Simulation summary

compound & theory & remark & layer 1 addition energy per atom, relative to the equilibrium bulk metal (negative: wets) [eV] & ΔE per atom for adding monolayer 2 from unstrained bulk metal [eV] & ΔE per atom for adding monolayer 3 from unstrained bulk metal [eV] & difference in surface energy between the 1 ML-covered and clean substrate, film atoms referenced to the bulk metal [J m-2] & binding energy per atom of the first monolayer relative to free atoms (positive = bound) [eV] & energy cost per atom of placing the first monolayer in the second layer, with the substrate's top layer above it [eV] \\
\hline
pseudomorphic Ir/Pt(100) & PBEsol & the same calculation in r2SCAN+rVV10 missed its lab check on wetting & 0.71 & -0.15 & 0.04 & 1.49 & 7.66 & -0.61 \\